Computed values

r2SCAN+rVV10 with HSE06 band edges predicts that Fe(110) on Si3N4(10−10) (β-silicon nitride structure) has an E_c − E_F at the interface of 3.36 eV.
r2SCAN with hybrid band edges predicts that the 4H-SiC/a-Zr0.6Ba0.4O1.6 interface (remark: a learned potential made the glass) has a valence band discontinuity (barrier for holes from 4H-SiC into Zr0.6Ba0.4O1.6) of 2.03 eV.
r2SCAN with HSE06 band edges gives NiSi on ZnSe(110) (remark: this method failed a lab check: a barrier's change between two contacts on one III–V crystal; this method failed a lab check: a barrier's change between two nitrides or other such compounds on Si or Ge) an E_c − E_F at the interface of 0.87 eV and an E_F − E_v at the interface of 1.42 eV.
r2SCAN meta-GGA gives V3Pd on c-BN(001) an energy per unit interface area of 3.10 J/m^2.
r2SCAN+rVV10 gives Y(0001) on CaF2(111) (fluorite structure) (remark: this method failed a lab check: a work of adhesion's change between two substrates) a work of separation of 0.74 J/m^2, an effective work of adhesion min(W_sep, 2γ_metal) of 0.74 J/m^2 and an equilibrium wetting angle θ_eq of 113 °.
r2SCAN meta-GGA gives the a-HfO2–crystalline TiW interface, interfacial oxygen 4.5 nm⁻² (remark: a learned potential made the glass) a work function Φ of the detached electrode of 5.095 eV and a work per unit area to separate the interface without relaxation of 3.952 J/m^2.
r2SCAN+rVV10 with HSE06 band edges gives tetragonal CuGaSe2(110) covered by tetragonal CuInSe2(110) (remark: this method missed its lab check) a conduction band step from CuGaSe2 to CuInSe2 of -0.56 eV.
r2SCAN+rVV10 with HSE06 band edges predicts that 1L arsenene/TaS2 (remark: this method failed a lab check: a barrier's change between two contacts, against spectra) has an E_c − E_F at the interface of 1.936 eV and an E_F − E_v at the interface of 0.169 eV.
r2SCAN meta-GGA gives TaGe2 on diamond(110) an energy per unit interface area of 3.51 J/m^2.
r2SCAN+rVV10 gives cubic DyH2(111) covered by rock-salt LaBi(100) a work of separation of 1.08 J/m^2, a shortest nearest-neighbour distance across the interface of 2.47 angstrom and a contact potential difference of 0.80 eV.
r2SCAN+rVV10 gives tetragonal CuInS2(101) covered by wurtz-kesterite Ag2ZnSiS4(010) a work of separation of 0.57 J/m^2, a shortest nearest-neighbour distance across the interface of 2.30 angstrom and an interface dipole (ID) of -0.37 eV.
r2SCAN+rVV10 predicts that Pd(001) on HfSiO4(101) (zircon type) (remark: this method failed a lab check: a work of adhesion's change between two substrates) has a work of separation of 1.55 J/m^2, an effective work of adhesion min(W_sep, 2γ_metal) of 1.55 J/m^2 and an equilibrium wetting angle θ_eq of 105 °.
r2SCAN+rVV10 gives P4/mmm FePt(101) on C2/c Lu2SiO5(11-1) (remark: this method failed a lab check: work of separation) a work of separation of 1.38 J/m^2.
r2SCAN with hybrid band edges predicts that the GaSb/a-Y0.7Al0.3O1.09N0.27 interface (remark: a learned potential made the glass; this method failed its lab check) has a conduction band discontinuity (Y0.7Al0.3O1.09N0.27 minus GaSb) of 1.93 eV and a valence band discontinuity (barrier for holes from GaSb into Y0.7Al0.3O1.09N0.27) of 2.015 eV.
r2SCAN+rVV10 with HSE06 band edges predicts that cubic CdTe(110) covered by cubic InSb(110) has a valence band step from CdTe to InSb of 0.74 eV and a conduction band step from CdTe to InSb of -0.47 eV. Experimentally, the interface of InSb with CdTe has a valence band offset of 0.87 eV (in size, (100) face, room temperature deposit, not ordered, abrupt interface, soft X-ray photoemission).
r2SCAN+rVV10 with HSE06 band edges gives the fcc Co(111)/hexagonal SrAgP(0001) contact (remark: this method failed a lab check: a barrier's change between two metals on one substrate) an E_c − E_F at the interface of 0.85 eV and an E_F − E_v at the interface of 0.09 eV.